Within r2SCAN meta-GGA, ordered BaHf0.5Ti0.5O3 (Fm-3m, no. 225) is found to have a highest NQR line (O) of 0.266 MHz.